Computed values

Within r2SCAN, AlGaO3 (aluminum gallium oxide) (R3c, #161) (+1.2% biaxial strain parallel to (0001)) is found to have a softest optical mode frequency at q = 0 (negative if unstable) of 190.9 cm-1, an orientationally averaged electronic relative permittivity εr,∞ of 3.563, a directionally averaged long-wavelength refractive index of 1.888 and a birefringence Δn (ne − no) of -0.038.